Calculated properties

formula & symmetry & system & method & result \\
\hline
Sr$_{4}$Ca$_{3}$Mg (100) & No. 123 & Ca$_{2}$Mg (out of Ca$_{3}$Mg) termination above 4 Sr & r²SCAN & electron work function 2.9 eV \\
alpha-Sr2VO4 & I4/mmm & (101) surface, ending in half a plane of O over Sr & r²SCAN & change in distance of the outermost O atoms from the slab midplane on relaxation -0.01 Å \\
SiP$_{2}$ & No. 62 & - & r2SCAN+rVV10 & area-normalized exfoliation energy 20.0 meV Å⁻²; exfoliation energy 58 meV/atom; monolayer IP 5.92 eV; electron affinity of the monolayer 4.17 eV; geometric thickness of one layer (without vdW radii) 5.56 Å \\
SrMg$_{2}$N$_{2}$ (10$\bar{1}$0) & No. 164 & half a plane of Sr termination above MgN, from the bulk band edges & HSE & E$_{vac}$ − E$_{VBM}$ 2.5 eV \\